We ran GGA-PBEsol on Ba2CuAuO4 (P4/mmm, No. 123) and found that its formation energy is -1.6 eV/atom.

When clinosafflorite (CoAs2) (+0.5% axial strain in the [010] direction) is calculated with GGA-PBEsol, the E_strain is 0.386 meV atom⁻¹ and the uniaxial stress σ (positive in tension) is 1.640 GPa.